When the etch step (*Si)(*SiH)2SiCl + HCl(g) → (*SiH)2SiCl2 + *SiH (HCl breaking the Si-Si back bond) on Si(110), with one H on each top Si atom (1.25 nm² cell) is calculated with rev-vdW-DF2//r2SCAN+rVV10 (remark: r2SCAN+rVV10 missed its lab check on barriers), the activation barrier (from the adsorbed state) is 2.11 eV, the transition-state energy (relative to the separated reactants) is 1.93 eV and the reverse barrier is 2.37 eV.
When the reaction Hf-O-H* + GaMe3 → Hf-O-GaMe2* + CH4 (next cycle's ligand exchange; following O-H* + HfCl4 → O-HfCl3* + HCl and then O-HfCl3* + H2O → O-HfCl2(OH)* + HCl and then O-HfCl2(OH)* + H2O → O-HfCl(OH)2* + HCl and then O-HfCl(OH)2* + H2O → O-Hf(OH)3* + HCl; the grafted Hf is bonded to one O and one OH of the surface) on hydroxylated α-cristobalite SiO2(101) with 4.9 single silanols per nm² (1.63 nm² cell) is calculated with ωB97M-V//r2SCAN+rVV10 (remark: r2SCAN+rVV10 missed its lab check on barriers), the activation barrier (from the adsorbed state) is 0.95 eV, the transition-state energy (relative to the separated reactants) is 0.08 eV, the reverse barrier (from the adsorbed products) is 1.57 eV and the overall barrier (largest rise from any state to a later one, desorption included) is 0.95 eV.